Calculated properties

Within r²SCAN+rVV10, K2VTe3 (P-1) is found to have a net moment of 0.00 μB per atom.

Within r2SCAN meta-GGA, Ni2Rh3Pt4 (C2/m) is found to have a net moment of 0.61 μB per atom.

Within r²SCAN+U+rVV10, Cu5RuBr12 (C2/m) is found to have a net moment of 0.00 μB per atom.

V<sub>5</sub>P<sub>3</sub> (P6<sub>3</sub>/mcm) was studied in r2SCAN meta-GGA, where its net moment equals 0.01 μB per atom.

FePd<sub>5</sub>Zn<sub>2</sub> (Pbam) was studied in r2SCAN meta-GGA, where its net moment equals 0.00 μB per atom.

Na3Pb2USe6 (C2/m) was studied in r²SCAN+rVV10, where its net moment equals 0.00 μB per atom.

Sr<sub>6</sub>GaAl<sub>2</sub> (Immm) was studied in r2SCAN meta-GGA, where its net moment equals 0.16 μB per atom.

UReB4 (Cmmm) was studied in r2SCAN meta-GGA, where its net moment equals 0.00 μB per atom.

YMnPt<sub>6</sub> (P4/mmm) was studied in r2SCAN meta-GGA, where its net moment equals 0.59 μB per atom.

TiNb<sub>3</sub> (Fm-3m) was studied in r2SCAN meta-GGA, where its net moment equals 0.33 μB per atom.

Within r2SCAN meta-GGA, CrCo<sub>2</sub>Ir (Cmcm) is found to have a net moment of 0.24 μB per atom.

K<sub>2</sub>RhH<sub>2</sub>F<sub>8</sub> (P2<sub>1</sub>/c) was studied in r2SCAN meta-GGA, where its net moment equals 0.08 μB per atom.

Cs<sub>2</sub>TlPdF<sub>6</sub> (Fm-3m) was studied in r2SCAN meta-GGA, where its net moment equals 0.10 μB per atom.

Tl2U3WO12 (P-1) was studied in r²SCAN+U, where its net moment equals 0.00 μB per atom.

Within r2SCAN meta-GGA, tau-boride Ni<sub>21</sub>Sn<sub>2</sub>B<sub>6</sub> is found to have a net moment of 0.05 μB per atom.

Gd<sub>4</sub>Ni<sub>11</sub>In<sub>20</sub> (C2/m) was studied in r2SCAN meta-GGA, where its net moment equals 0.00 μB per atom.

Within r2SCAN meta-GGA, Ni<sub>2</sub>Pd<sub>2</sub>Pt (Immm) is found to have a net moment of 0.56 μB per atom.

Within r²SCAN+U, AgCrNpO<sub>6</sub> (P-31c) is found to have a net moment of 0.22 μB per atom.

C<sub>13</sub>H<sub>11</sub>FeN<sub>2</sub>O<sub>9</sub> (P-1) was studied in r²SCAN+rVV10, where its net moment equals 0.00 μB per atom.

Co<sub>4</sub>In (I4/m) was studied in r2SCAN meta-GGA, where its net moment equals 1.35 μB per atom.

Sr<sub>4</sub>MnN<sub>4</sub> (Pnma) was studied in r2SCAN meta-GGA, where its net moment equals 0.00 μB per atom.

TlUS<sub>3</sub> (Pm-3m) was studied in r²SCAN+rVV10, where its net moment equals 0.00 μB per atom.

Within r2SCAN meta-GGA, Rb<sub>4</sub>PaO<sub>5</sub> (I4) is found to have a net moment of 0.10 μB per atom.

Within r2SCAN meta-GGA, ZnK2RbF6 (P21/c, No. 14) is found to have a net moment of 0.10 μB per atom.